Computed values

Formula; Symmetry; Method; Result
tetragonal Sc4NiB14; P4/mnc; r2SCAN; "Sc 3d PDOS at EF (states/eV/Sc atom) 0.26; Ni 3d PDOS at EF (states/eV/Ni atom) 0.31; B 2p PDOS at EF (states/eV/B atom) 0.074"
orthorhombic Sc2HfSe4; Cmmm; r2SCAN; "unscreened intraband plasma energy 4.05 eV; lowest bare plasma energy over all polarisations 3.64 eV; lowest plasmon frequency 10.96 eV; fraction of incident sunlight absorbed by an opaque specimen 61 %; T_vis of a 10 nm film 75 %; spectral width of the indefinite-permittivity range 0.00 eV"
Zn2FeWO6; P1; HSE06; maximum absolute local magnetic moment on Fe (atomic-sphere integration) 3.41 Bohr magnetons
RbBeAmF6; P21/m; r2SCAN; "energy above the hull (EAH) 0.0 meV atom⁻¹; crystal binding energy relative to isolated atoms 5.01 eV per atom; mass density 5.65 g/cc; ΔHf (incl. SOC) -3.682 eV per atom"